Compound & Case & Theory & Remark & Result \\
\hline
SiO$_2$ (amorphous, dried, strained and exposed Si, free OH: 1.4/nm²) & C atom (bonded to 3 H and C; 2.2 Å above the adsorbate-free surface's top heavy atom) of intact adsorbed iPrOH, coverage 0.69 per nm² & r2SCAN ΔSCF on r2SCAN+rVV10 geometries & not checked against measurements; one small patch, and a learned potential made the glass; the surface is metastable, as it has a lower form; at best metastable, as a reacted form is lower & core-level C 1s binding-energy shift (relative to C bonded to 3 H and C in gaseous iPrOH) 1.24 eV; initial-state part of the C 1s shift (relative to C bonded to 3 H and C in gaseous iPrOH) 1.84 eV; final-state (screening) part of the C 1s shift (relative to C bonded to 3 H and C in gaseous iPrOH) -0.60 eV \\
(0001) face of beta-Si$_3$N$_4$ bearing 6.0 NH$_2$ and 6.0 NH species per square nanometre & C atom (in C4H10AlO; bonded to H, O and 2 C) of the adsorbed product of the step N-H* + AlMe2(OiPr) → N-AlMe(OiPr)* + CH4, coverage 0.67 per nm² & r2SCAN ΔSCF on r2SCAN+rVV10 geometries & not checked against measurements; the product may have lower forms & chemical shift of the C 1s binding energy against C with H, O and 2 C neighbours in a free dimethylaluminium isopropoxide (DMAI) molecule -1.67 eV; initial-state part of the C 1s shift (relative to C bonded to H, O and 2 C in gaseous AlMe2(OiPr)) -0.60 eV; final-state (screening) part of the C 1s shift (relative to C bonded to H, O and 2 C in gaseous AlMe2(OiPr)) -1.07 eV \\